Simulation summary

Crystal; Space group; Case; Method; Result
NbVMo2B4; Amm2; (010) surface, 4.7 Å film; PBEsol; N(E) within ~0.2 eV of EF 0.865 states/eV per atom
Bi3InS6; P21/m; -; HSE06; computed minimum direct energy gap 1.398 eV